| crystal | case | theory | remark | mean length of the stretching bonds [Å] |
|---|---|---|---|---|
| α-cristobalite SiO2(101) with 4.9 single silanols per nm² | band of the O-H stretch of weakly hydrogen-bonded OH bonded to Si (the lower in wavenumber of 2 such; one mode per cell) at the reacting site before the step Ga-O-H* + HfCl4 → Ga-O-HfCl3* + HCl (earlier: GaMe3 binds at O-H and loses Me as CH4, then H2O replaces the grafted group's Me with OH, releasing CH4 (twice)), 1.6 nm² cell | DFT (PBEsol) | another conformer than in r2SCAN+rVV10 | 0.984 |